Computed values

| Compound | Space group | Method | Result |
|---|---|---|---|
| Y2MgCu | Cmcm, #63 | DFT (r2SCAN) | Mg–Cu nearest-neighbor distance 2.73 Å; Y–Cu nearest-neighbor distance 2.91 Å |
| Ca2N2F | C2/c | DFT (r2SCAN) | Im ε_inter at ħω = 0.5 eV 5.8; Im ε_inter at ħω = 0.75 eV 12; Im ε_inter at ħω = 1 eV 8.4; Im ε_inter at ħω = 1.25 eV 2.0; Im ε_inter at ħω = 1.5 eV 0.27; Im ε_inter at ħω = 2 eV 0.18 |
| SrCa2Sb2 | P-3m1 | r²SCAN+rVV10 | B_0 34 GPa |
| KTl2NbS4 | Pmn21, #31 | r²SCAN+rVV10 | occupation n_3p per K atom 6.0; barycentre of the filled part of the K 3p band referenced to the valence band edge E_v -13.05 eV; occupation n_6s per Tl atom 1.8; barycentre of the filled part of the Tl 6s band referenced to the valence band edge E_v -4.08 eV; occupation n_6p per Tl atom 1.0; occupation n_4d per Nb atom 3.8 |
| LuInI6 | C2 | r²SCAN+rVV10 | electron mass in a direction 8° away from the perpendicular to the b–c plane 1.0 mₑ; electron effective mass along the b axis 1.8 mₑ; m_e* at 8° from c 2.3 mₑ |
| CaCu3Ga2Ru2O12 | C2/m, #12 | r²SCAN+U | electric field gradient (EFG) V_zz at calcium nuclei -0.73 ×10²¹ V/m²; electric field gradient asymmetry η at the calcium nucleus 0.92; magnitude of C_Q(Ca) 0.720 MHz; maximum calcium nuclear quadrupole resonance (NQR) frequency 0.140 MHz; electric field gradient (EFG) V_zz at gallium nuclei -4.96 ×10²¹ V/m²; electric field gradient asymmetry η at the gallium nucleus 0.23 |
| LiNi4Al3 | P4/mmm, #123 | DFT (r2SCAN) | mean Bader basin volume V_Bader of Li 2.9 Å3; mean Bader basin volume V_Bader of Ni 18.0 Å3; mean Bader basin volume V_Bader of Al 5.7 Å3 |
| CaEuFeNbO6 | F-43m | r²SCAN+U | Nb–O nearest-neighbor distance 1.97 Å; Fe–O nearest-neighbor distance 1.98 Å; Ca–O nearest-neighbor distance 2.79 Å; Eu–O nearest-neighbor distance 2.79 Å |
| ZnCoGe2O6 | P21/c, #14 | r²SCAN+U shifted to the HSE06 gap | E_onset (direct absorption, α = 1/μm) 4.04 eV; calculated blueshift of the absorption onset from the bandgap 0.97 eV; E_onset (direct absorption, α = 10/μm) 5.08 eV; direct contribution to the absorption coefficient at 589 nm 0.00 per μm; ideal solar cell efficiency for a 0.5 μm thick absorber with direct absorption only 0.5 % |
| Sr3Pt4Ga4 | I-43m | DFT (r2SCAN) | electric field gradient (EFG) V_zz at strontium nuclei -15.1 ×10²¹ V/m²; electric field gradient asymmetry η at the strontium nucleus 0.00; magnitude of C_Q(Sr) 111 MHz; maximum strontium nuclear quadrupole resonance (NQR) frequency 18.5 MHz; electric field gradient (EFG) V_zz at gallium nuclei -10.7 ×10²¹ V/m²; electric field gradient asymmetry η at the gallium nucleus 0.00 |
| Rb3CrPu2Te6 | C2/m, #12 | r²SCAN+rVV10 | magnetic moment per atom 0.0 Bohr magnetons per atom |
| Rb2Zn(CO3)2 | C2/m, #12 | DFT (r2SCAN) | electron density-of-states effective mass 1.1 mₑ; 300 K effective density of conduction-band states N_C 2.9e+19 cm⁻³; spacing of the two lowest CBs 1.48 eV; hole mass 2.2 mₑ; hole DOS mass m_dh 6.3 mₑ; N_v at room temperature 4e+20 cm⁻³ |